Within r²SCAN+D3(BJ), Mg2Al3InSe8 (R-3m, #166) is found to have a mean electron effective mass of 0.30 m_e. Within DFT (r2SCAN), KAlS2 (Ama2, #40) is found to have a mean electron effective mass of 0.39 m_e. Within mBEEF, ZnY4Se7 (Cm, #8) is found to have a mean electron effective mass of 0.60 m_e. Ca2CdI2Br4 (C2/m, #12) was studied in HLE17, where its mean electron effective mass equals 0.62 m_e. Within DFT (r2SCAN), NaGaSbH (P3m1) is found to have a mean electron effective mass of 0.24 m_e. Within r²SCAN+D3(BJ)-ATM, LuInB2O6 (R-3) is found to have a mean electron effective mass of 0.55 m_e. Within rMGGAC, Cs2TeCl2Br4 (I4/mmm) is found to have a mean electron effective mass of 0.54 m_e. Within AM05, CaAgBiO4 (I-4, #82) is found to have a mean electron effective mass of 0.45 m_e. CrAlCl6 (R-3, #148) was studied in DFT-PBEsol, where its mean electron effective mass equals 2.05 m_e. Within DFT (LDA), ZnWN2 (P63/mmc, #194) (remark: doubtful: the gap is so narrow that the bands may be inverted) is found to have a mean electron effective mass of 0.44 m_e. In4Al4PAs7 (R3m) was studied in PBEsol+D3, where its mean electron effective mass equals 0.06 m_e. Within DFT (r2SCAN), ScZnPO (P4/nmm, #129) is found to have a mean electron effective mass of 1.25 m_e. Rb2NaAlF6 (Fm-3m, #225) (cell parameters taken from K2NaAlF6) was studied in mBJ, where its mean electron effective mass equals 0.56 m_e. PbTi2SnO6 (Amm2) was studied in DFT-PBEsol (remark: doubtful), where its mean electron effective mass equals 1.12 m_e. Within DFT-PBEsol, BeMg2ZnTe4 (P-42m) (remark: doubtful) is found to have a mean electron effective mass of 0.18 m_e. Within DFT (LDA), KNa2P (Pmmn, #59) is found to have a mean electron effective mass of 0.10 m_e.